crystal; symmetry; system; method; γ_surf [J/m2]
hexagonal potassium calcium carbonate fluoride (KCa(CO₃)F); P6̄m2; (101̄0) surface plane; DFT-r2SCAN; 0.46
orthorhombic Y₃CdN; Imma; (130) surface plane; DFT-r2SCAN; 1.41